Within r²SCAN shifted to the HSE06 gap, Rb2BaMgF6 [P2_1/c] is found to have a long-wavelength index of refraction of 1.45, an ion-clamped dielectric constant of 2.11, a n(589 nm) of 1.46, a static electronic birefringence of 0.002, a birefringence at a wavelength of 589 nm of 0.002 and an Abbe number of 97.